Ti4CSb2, (001) slab, film thickness ~14 Å, plane indexed on the ordered lattice, V replacing the outermost Ti atoms / DFT-r2SCAN / work function 4.1 eV
Rb2NaAlH6 (Fm-3m), neutral H_{i} defect, 40-atom supercell / DFT-r2SCAN / total magnetization of the cell 1 Bohr magnetons / highest spin magnetic moment among all atomic sites 0.062 Bohr magnetons
Sr3Pd4Bi2Sb2 (P-3m1) / r2SCAN+rVV10 / electronic density of states near the Fermi level (within about 0.4 eV) 0.326 states/eV per atom
SrCaGa2, (010) slab, thickness ≈ 8 Å, indices referred to the ordered cell / TM / work function 2.8 eV
CaMgCu(100) surface (Pbcm), 5.7 Å thin film / MACE-MPA-0 (machine-learned potential) / surface energy 0.6 J m-2
CoAl2 (P4/mmm), neutral V_{Co} defect, 24-atom supercell / DFT-PBEsol / electronic density of states near the Fermi level (within about 0.4 eV) 0.471 states/eV per atom
L12 TiPt3 (Pm-3m), Nb substituting for Ti, 1 in 8 / DFT-HSE06 / electronic density of states near the Fermi level (within about 0.4 eV) 0.515 states/eV per atom
HfZrAl4 (F-43m), neutral Zr vacancy, 24-atom cell / DFT-HSE06 / electronic density of states near the Fermi level (within about 0.4 eV) 0.319 states/eV per atom
Nb2Rh5Pt5 (C2/m) / DFT-PBEsol / volume per atom 15 A^3/atom
rutile VO2 (P42/mnm), (110) surface, 6.4 Å film / DFT-PBEsol / net magnetization 0.3 μB per atom
Ti3TaRu2(110) surface (P4/mmm), 6.5 Å thin film / r2SCAN+SOC / calculated bandgap energy 0.0 eV
BeLa3AlS7 (P63), Bi_{S} defect (site 1 of 3), 1-in-28 replacement / DFT-PBEsol / substitution energy 4.4 eV
Sc5PtNi4(101) surface (P4/mmm), 9.3 Å thin film / DFT-r2SCAN / surface energy 1.9 J m-2
MgZr3Pt2PdAl2 (Amm2), (110) surface, 5.2 Å film / DFT-PBEsol / surface energy 1.9 J m-2
YInAl2N4 (I-4), neutral V_{Y} defect, vs. pure elements, 40 atoms/cell / DFT (LDA) (remark: doubtful: it includes the strain energy of another functional's geometry) / formation energy 9.3 eV
HfZr2Se3Te3 (P3m1) / DFT-r2SCAN / electronic density of states near the Fermi level (within about 0.4 eV) 0.204 states/eV per atom